Calculated properties

ordered PbSe0.8Te0.2 [I4/mmm, tetragonal] / PET-OMat-S (machine-learned potential) (remark: without LO-TO splitting) / highest zone-center phonon 133 cm⁻¹